r2SCAN on r2SCAN+rVV10 geometries run on vacancy–impurity pair (Ga vacancy, O on the N site) at the 180° (10-10) domain wall in wurtzite-phase GaN, the zigzag inversion boundary IDB*, charge -2, defect at (0.333, 0.667, 0) and (0.333, 0.667, -0.5) of the non-polar parent's cell, one defect per 99 Å² of wall, wall moving held flat (remark: not checked against measurements) finished: energy barrier for moving the defect-free domain wall over the same wall area = 3.418 eV
DFT-r2SCAN run on ZrO2:(Nb,N) in the polar Pca2₁ phase, 12.5% cation-site Nb and 6.25% anion-site N, stress-free, one quasi-random Zr28Nb4O60N4 cell, single domain, axis 1 the long one and 3 along the polarization as counted from fluorite (remark: not checked against measurements) finished: piezoelectric modulus e33 = -1.42 C/m², piezoelectric modulus e31 = -2.54 C/m², piezoelectric modulus e32 = -2.19 C/m², piezoelectric modulus e15 = -0.44 C/m², piezoelectric modulus e24 = 0.85 C/m²
rev-vdW-DF2//r2SCAN+rVV10 run on amorphous Al2O3 film surface with an areal OH density of 7.2/nm², reaction Hf(OiPr)4 → Hf(OiPr)3* + OiPr* (Hf(OiPr)4 = tetraisopropoxohafnium), 2.22 nm² cell (remark: r2SCAN+rVV10 missed its lab check on barriers; a higher saddle may lie on the way; an unconfirmed saddle; one patch of a glass that a learned potential made; other bonds change too; the saddle may be that of another motion; the slab has a lower form) finished: transition-state level, with the zero of energy at the separated reactants = -2.16 eV
r2SCAN+rVV10 on r2SCAN geometries run on excess Co atom in non-crystalline InGaZnO4, charge +3, Fermi level at mid-gap, mean over cells' lowest sites (remark: not checked against measurements; a learned potential made the glass) finished: solution energy with bulk cobalt as the reference state = -1.69 eV, solution energy relative to a free Co atom = -6.58 eV
DFT-r2SCAN run on Mg segregant at the Ti-terminated Al(111)/TiN(111) coincidence interface, one solute atom per 0.90 nm², matched at 13:12 surface cells, rotated by 16.1°, TiN strained by -1.7% and -1.7% (remark: not checked against measurements; an idealized interface, with no sites tried inside the TiN; the fracture surfaces are metastable; the conductor would break within itself first) finished: fracture-surface segregation energy of a solute in Al, from a bulk substitutional site to the Al fracture surface, negative if bound = -0.92 eV
r2SCAN with a full core hole run on amorphous In2O3, O atom (neighbours In at 2.05 Å (which has 5 O), In at 2.09 Å (5 O), In at 2.17 Å (5 O); 2.78 Å from the defect) at an O vacancy (charge +2; the missing O was bonded to 4 In; nearest metals In at 2.1 Å, In at 2.2 Å, In at 2.9 Å, In at 3.0 Å and In at 3.9 Å), 1 eV broadening, energy scale calibrated to ZnO's measured peak (remark: such values missed their lab check; a learned potential made the glass) finished: O K-edge XANES onset energy at σ = 0.25 Mb = 531.24 eV, normalized first moment of the O K-edge XAS spectrum over 528–548 eV = 538.25 eV, photon energy of the 1st of 4 absorption maxima at the oxygen K edge = 533.0 eV, O K-edge absorption peak energy (2nd of 4 peaks) = 537.5 eV, O K-edge photoabsorption peak location (no. 3 of 4) = 540.1 eV, O K-edge XAS peak position (4th of 4 peaks) = 542.4 eV
r2SCAN + Boltzmann transport with a constant relaxation time run on InMo6S8 in #148, r2SCAN structure (remark: this method missed its lab check on Hall coefficients for a constant mean free path; the mean Hall coefficient's sign depends on the scattering that is assumed) finished: ordinary Hall coefficient for B ∥ a and ωcτ ≪ 1 at 295 K (RH < 0 for electrons) = -3.84 ×10⁻¹⁰ m³/C, low-field ordinary RH (295 K, H ∥ c) = -1.13 ×10⁻¹⁰ m³/C, direction-averaged ordinary low-field Hall coefficient RH at 295 K (negative for electrons) = -2.94 ×10⁻¹⁰ m³/C
transition-state theory on optB88-vdW//r2SCAN+rVV10 (no better than guessing on published processes) run on clean TiN(100) slab versus an a-Si3N4 slab with mixed termination (4.3 NH2 + 4.3 NH per nm²), initial uptake of tricarbonyl(2,3-dimethylbutadiene)ruthenium after the inhibitor acetylacetone (enol) (100 Pa; a full layer wherever it stays), precursor at 10 Pa (remark: r2SCAN+rVV10 missed its lab check on sticking probabilities; first steps on ideal surfaces, not a film's selectivity; one patch of a glass that a learned potential made; the slab has a lower form; this approach missed its lab check on selectivity; uptake on TiN(100) may be too low) finished: lg of the uptake rate on TiN(100) relative to that on Si3N4, at 150 °C = -30.8, lg of the uptake rate on TiN(100) relative to that on Si3N4, at 250 °C = -25.4, lg of the uptake rate on TiN(100) relative to that on Si3N4, at 350 °C = -21.7
rev-vdW-DF2 run on C2H5/Mo(110), 1.12 nm² cell finished: φ (coverage 6.2 nm⁻²) = 3.20 eV, adsorbate Bader charge, averaged over the adlayer, at 6.2 adsorbates/nm² = -0.51 e, φ (coverage 8.0 nm⁻²) = 3.19 eV, adsorbate Bader charge, averaged over the adlayer, at 8.0 adsorbates/nm² = -0.49 e, φ (coverage 8.9 nm⁻²) = 3.30 eV, adsorbate Bader charge, averaged over the adlayer, at 8.9 adsorbates/nm² = -0.47 e
r2SCAN-D4//ωB97X-D3(BJ) run on gas-phase dissociation SiEt4 → SiEt3 + C2H5 (remark: not checked against measurements) finished: bond strength (BDE, 0 K) = 3.40 eV
DFT-HSE06 run on diamond cubic Si in #227, iron interstitial next to a substitutional boron impurity (Fe(i)–B(Si)), in its lowest form at each charge finished: formation energy change ΔE_form of the defect in charge state 0 for a -1.5% hydrostatic change in cell volume = -113 meV, formation energy change ΔE_form of the defect in charge state 0 for a +1.5% hydrostatic change in cell volume = 109 meV, formation energy relative to the unstrained crystal at -2% biaxial strain in the (001) plane, most stable orientation, defect charge 0 = -189 meV, formation energy relative to the unstrained crystal at +2% biaxial strain in the (001) plane, most stable orientation, defect charge 0 = 183 meV, formation energy at -1% strain under [110] uniaxial stress relative to the unstrained crystal, charge state 0, energetically most favourable orientation = -50 meV, formation energy at +1% strain under [110] uniaxial stress relative to the unstrained crystal, charge state 0, energetically most favourable orientation = 37 meV
r2SCAN+rVV10 run on amorphous SiO2 with 4.1 OH per nm², etch step (*O)3SiF + CHF3(g) → (*O)2SiF2 + *OCHF2 (CHF3 breaking the Si-O back bond), at the Si that starts bonded to F at 1.58, O at 1.60, O at 1.61 and O at 1.63 Å, whose 1.63 Å bond breaks, 1.45 nm² cell (remark: one patch of a glass that a learned potential made; one site of one small amorphous model; the reference surface relaxed to a lower form; the saddle may be that of another motion; the surface is metastable, as it has a lower form) finished: change in outward dipole moment per cell from the initial surface to the transition state = 0.26 e Å
rev-vdW-DF2 run on decomposition of surface-bound H2 to 2 surface-bound hydrogen atoms on the Co(0001) facet (remark: not checked against measurements) finished: energy of reaction with all species adsorbed separately = -0.81 eV
PBE0-D3(BJ)//ωB97X-D3(BJ) run on dissociative attachment (e + SeO → Se + O⁻, gas phase) (remark: not checked against measurements) finished: thermodynamic threshold energy at 0 K = 3.02 eV
r2SCAN-D4//ωB97X-D3(BJ) run on gaseous SnH2(NHMe2), name: (dimethylamine)dihydridotin (remark: not checked against measurements) finished: first vertical ionization energy = 7.49 eV, IP_ad = 7.02 eV, AEA to a weakly bound anionic complex of fragments = 0.55 eV, vertical detachment energy (VDE) of the anion as a loosely bound fragment complex = 1.60 eV
DFT-HSE06 run on substitutional lanthanum on the hafnium site in a monoclinic HfO2(010) capacitor with two Mo(110) electrodes and 5.6 extra oxygen atoms per square nanometer, 8.0 Å from the electrode's outer plane at interface 1, in the monoclinic HfO2, at a site bonded to 7 O, 9.4×10¹³ per cm² (remark: one site in one model; a hybrid's energy for a metal is a doubtful reference; not checked against measurements) finished: ΔE_form (Fermi level of the electrode, dhcp La and hcp Hf reference phases) = 1.11 eV
r2SCAN+rVV10//rev-vdW-DF2 run on SiTi in #62, (001) slab, outer planes as cut: Si/Ti/Ti/Si at depths of 0.0/0.1/1.4/1.5 Å, axes: 6.5 × 3.6 × 5.0 Å (remark: not checked against measurements) finished: WF = 4.1 eV
HSE06-D3(BJ)//r2SCAN+rVV10 run on otherwise H-saturated Si(001)(2×1), reaction GeCl4(g) → GeCl3* + Cl* (dissociative adsorption; GeCl3 goes to the Si atom and Cl to the Ge atom) at neighbouring atoms of two dimers in one row (bare Si and bare Ge), 2.36 nm² cell (remark: r2SCAN+rVV10 missed its lab check on barriers; a lower path may exist) finished: ΔE‡ (from the adsorbed state) = 0.23 eV, ΔE‡ measured from the infinitely separated reactants = -0.32 eV, activation energy of the reverse reaction = 2.77 eV, overall barrier height, largest energy difference between any state and a later, higher one = 0.23 eV
r2SCAN+rVV10 run on amorphous SiOₓ with x = 1.5 (modelled as Si44O66), reaction Si-Si + HF → Si-F + H-Si of one molecule with one Si-Si bond, at one 2.33 Å bond picked as typical, with the attacked Si bonded to 1 O and 3 Si, and the leaving Si to 3 O and 1 Si at angles of 105°, 110° and 115° to the bond, before the molecule comes (remark: the glass is a bond-switching model) finished: Bader charge on the attacked Si atom = 1.00 e, Bader charge q(Si) of the leaving atom = 2.25 e
HSE06 on r2SCAN+rVV10 geometries run on the 180° domain wall on (100) in polar orthorhombic (Pca21) ZrO2, with the tetragonal pattern kept and the polar layers in register (remark: not checked against measurements) finished: calculated band gap Eg (of a single domain, on the supercell's k-mesh) = 5.5 eV, calculated band gap Eg (with the walls, on the supercell's k-mesh) = 5.5 eV, E_VBM − E_VBM(single domain) = 0.02 eV, conduction-band edge shift relative to a single domain = -0.03 eV
ωB97M-V//ωB97X-D3(BJ) run on the gas-phase dissociation TiCl2Br → TiClBr + Cl (remark: not checked against measurements) finished: bond strength (BDE, 0 K) = 4.35 eV
HSE06-D3(BJ)//r2SCAN+rVV10 run on CuCl2 (001), reaction Cu* + NMe3(g) → Cu(NMe3)* at a top Cu atom (originally bonded to 4 Cl), 1.67 nm² cell (remark: not checked against measurements; a lower magnetic state may exist; a state may be metastable) finished: ligand-uptake reaction energy = -0.29 eV
ωB97M-V//ωB97X-D3(BJ) run on gas-phase reaction e + SnF2Br2 → SnF2Br + Br⁺ + 2e (remark: not checked against measurements) finished: thermodynamic threshold energy at 0 K = 14.65 eV
DFT-r2SCAN run on hcp Ru(0001) / 7 atomic planes of N-terminated rock-salt TiN(111) / hcp Ru(0001) junction, listed from the bottom up, matched at 9:7:9 surface cells, strained by up to 1.6%, each crystal's close-packed rows turned from the last one's by 19° then 19° (remark: an idealized interface) finished: d_int (TiN to upper Ru) = 1.77 Å, shortest N-Ru contact at the top Ru-on-TiN interface = 2.00 Å, shortest Ti-Ru contact at the top Ru-on-TiN interface = 2.83 Å